HSE run on MgAl2Se4 [I-4] finished: calculated minimum direct band gap = 3.731 eV, isotropic shear modulus μ (Hill approximation) = 20.74 GPa, aggregate Young's modulus Y (VRH) = 52.34 GPa, elastic constant C11 = 54.33 GPa, elastic constant C12 = 23.32 GPa, elastic constant C13 = 30.68 GPa